Calculations on near-interfacial V_O defect with one F atom added, a-La₂O₃ on a-SiO₂ (6.1 Å into the amorphous La2O3 from interface 1) with HISS (remark: one site in one model; includes a wider rearrangement of the stack; involves a charge at which the stack's own anions bond to each other; the same calculation in HSE06 missed its lab check) yield a transition level above valence band of amorphous La2O3 (+3/+1) of 1.80 eV.